Simulation summary

ordered Cs0.5Rb0.5Br [P4/mmm, No. 123] was studied in DFT-PBEsol, where its minimum optical phonon frequency ω_min at the Γ point (imaginary modes negative) equals 42.90 cm-1.

Within DFT-PBEsol, TlSb2O4Br [P4/mmm, No. 123] is found to have a shear sound speed (polycrystalline) of 2.182 km/s and a θ_D from the mean sound velocity of 287.8 K.

La2PtPdP2 [P-6m2, No. 187] (+1% (0001) biaxial strain) was studied in DFT-r2SCAN (remark: without LO-TO splitting), where its highest optical phonon frequency at Γ equals 258 cm-1.

Within GFN1-xTB (tight binding), ordered Ga0.2Al0.8P [I-4, No. 82] (+0.8% (001) biaxial strain) is found to have a mean atomic volume of 21.8 Å3/atom.

Within rSCAN, ordered Sn0.25Si0.25Ge0.5 [R3m, No. 160] (P = 2 GPa) is found to have an electronic density of states near the Fermi level (within about 0.2 eV) of 0.021 states/eV per atom.

Y2ZnAl3 [P3m1, No. 156] was studied in DFT (LDA) (remark: doubtful: it includes the strain energy of another functional's geometry), where its formation enthalpy equals -0.51 eV per atom.

Ag2TeS3 [Cc] was studied in DFT-PBEsol (remark: doubtful), where its mean high-frequency relative permittivity equals 12.44 and its mean long-wavelength refractive index equals 3.527.

Be5Zn [F-43m, No. 216] was studied in DFT-r2SCAN, where its electronic density of states near the Fermi level (within about 0.2 eV) equals 0.107 states/eV per atom, its direction-averaged Drude plasma frequency equals 5.119 eV and its bulk resistivity × MFP, directional mean equals 17.96 10⁻¹⁶ Ω m².

Fe7NiN2 [I4/mmm, No. 139] was studied in MS0 (remark: doubtful: it includes the strain energy of another functional's geometry), where its formation enthalpy equals -0.03 eV per atom.

Within LAK, IrCu4Al5 [P4/m, No. 83] is found to have a mean atomic volume of 13.3 Å3/atom.

ordered BaCdSi0.25Ge0.75 [I4mm, No. 107] was studied in HISS+SOC, where its mean atomic volume equals 28.8 Å3/atom.

Within DFT-PBEsol, Hf2Ti2As [P-3m1, No. 164] is found to have a Hill-averaged shear modulus G_H of 32.69 GPa, an E_VRH of 89.23 GPa, an elastic stiffness constant C11 of 142.6 GPa, an elastic stiffness constant C12 of 91.13 GPa, an elastic stiffness constant C13 of 85.85 GPa and an elastic stiffness constant C33 of 183.4 GPa.

Within DFT-PBEsol, MgZn4S4Se [R3m] is found to have an electron effective mass m* of 0.17 mₑ.

InAu2ZnGa [P3m1, No. 156] was studied in DFT-PBEsol, where its electronic density of states near the Fermi level (within about 0.2 eV) equals 0.339 states/eV per atom.

Ba2Sr2In3GaAl4 [I4mm] was studied in r2SCAN+D3(BJ)+SOC (remark: doubtful: it includes the strain energy of another functional's geometry), where its formation enthalpy equals -0.42 eV per atom.

Within BEEF-vdW, MgPt2In [Pmm2, No. 25] is found to have a formation enthalpy of -0.63 eV per atom.